| Compound | Case | Method | Remark | Desorption energy of the etch product [eV] |
|---|---|---|---|---|
| LaCl3(10-10) | reaction La(HCOO)3* → La vacancy + La(HCOO)3(g) at a top La atom (originally bonded to 8 Cl), 1.96 nm² cell | HSE06-D3(BJ)//r²SCAN+rVV10 | not checked against measurements | 4.99 |
| MgF<sub>2</sub>(110) slab | reaction Mg(NMe3)* + 2 F* → Mg vacancy + MgF2(NMe3)(g) at a top Mg atom (originally bonded to 5 F), cell area 1.58 nm² | ωB97M-V//r²SCAN+rVV10 | not checked against measurements | 6.05 |
| amorphous ZrF<sub>4</sub> | reaction Zr(TMEDA)* + 4 F* → Zr vacancy + ZrF4(TMEDA)(g) (TMEDA = tetramethylethylenediamine) at a top Zr atom (originally bonded to 6 F), cell area 1.39 nm² | r²SCAN+rVV10 | not checked against measurements; one site of one small amorphous model | 3.59 |
| fluorinated m-HfO<sub>2</sub>(-111) with 18.3 F/nm² | reaction Hf(CF3COO)3* + F* → Hf vacancy + HfF(CF3COO)3(g) at a top Hf atom (originally bonded to 6 F; already out on the surface, 6.3 Å from its lattice site), for a reconstructed variant of the surface, lateral cell area 1.31 nm² | r²SCAN+rVV10 | not checked against measurements; includes a rearrangement of the surface; the surface has many rebuilt forms, and lower ones may exist; the surface is metastable, as it has a lower form | 4.15 |
| CuCl(110) slab | reaction Cu(CNCH3)* + Cl* → Cu vacancy + CuCl(CNCH3)(g) at a top Cu atom (originally bonded to 3 Cl), cell area 1.60 nm² | RPBE//r²SCAN+rVV10 | not checked against measurements; the whole slab distorted, so it may not be the real surface | 0.16 |
| CuBr(110) | reaction Cu* + Br* → Cu vacancy + CuBr(g) at a top Cu atom (originally bonded to 3 Br), 1.78 nm² cell | ωB97M-V//r²SCAN+rVV10 | not checked against measurements; the whole slab distorted, so it may not be the real surface | 2.86 |
| fluorinated rutile SnO<sub>2</sub>(110) slab with 9.3 surface F per nm² | reaction SnI* + 3 F* → Sn vacancy + SnF3I(g) at a top Sn atom (originally bonded to 5 O and 1 F), cell area 1.29 nm² | HSE06-D3(BJ)//r²SCAN+rVV10 | not checked against measurements; sensitive to the slab's thickness | 5.59 |
| bare amorphous Al2O3 | reaction AlCl3(PMe3)* + 3 H* (on O) → Al vacancy holding 3 H + AlCl3(PMe3)(g) at a top Al atom (originally bonded to 3 O), 1.11 nm² cell | ωB97M-V//r²SCAN+rVV10 | not checked against measurements; a state may be metastable; one patch of a glass that a learned potential made | 2.72 |
| CaF2(111) | reaction Ca(TMEDA)* + 2 F* → Ca vacancy + CaF2(TMEDA)(g) (TMEDA = tetramethylethylenediamine) at a top Ca atom (originally bonded to 7 F), 1.52 nm² cell | r²SCAN+rVV10 | not checked against measurements | 5.82 |
| α-AlF<sub>3</sub>(01-12) at its fivefold-coordinated site | reaction Al(CH3COO)* + 2 F* → Al vacancy + AlF2(CH3COO)(g) at a top Al atom (originally bonded to 5 F), cell area 1.92 nm² | HSE06-D3(BJ)//r²SCAN+rVV10 | not checked against measurements | 5.95 |
| β-ZrF<sub>4</sub>(100) plus one ZrF<sub>4</sub> formula unit | reaction Zr(NMe2)4* → Zr(NMe2)4(g) at the added Zr atom (originally bonded to 6 F), cell area 1.54 nm² | HSE06-D3(BJ)//r²SCAN+rVV10 | not checked against measurements; a state may be metastable | 2.65 |
| bare h-La<sub>2</sub>O<sub>3</sub>(0001) slab | reaction LaCl3(py)2* + 3 H* (on O) → La vacancy holding 3 H + LaCl3(py)2(g) (py = pyridine) at a top La atom (originally bonded to 6 O), cell area 1.20 nm² | r²SCAN+rVV10 | not checked against measurements; a state may be metastable | 3.66 |
| fivefold site on the (100) surface of ScF<sub>3</sub> | reaction Sc(OiPr)* + 2 F* → Sc vacancy + ScF2(OiPr)(g) at a top Sc atom (originally bonded to 5 F), cell area 1.62 nm² | r²SCAN+rVV10 | not checked against measurements; includes a rearrangement of the surface; the vacancy's form may be peculiar to r2SCAN+rVV10 | 5.67 |
| fivefold site on the (01-12) surface of GaF<sub>3</sub> | reaction Ga(dmae)3* → Ga vacancy + Ga(dmae)3(g) (dmae = 2-dimethylaminoethoxide) at a top Ga atom (originally bonded to 5 F), cell area 2.01 nm² | rev-vdW-DF2//r²SCAN+rVV10 | not checked against measurements; a state may be metastable | 5.49 |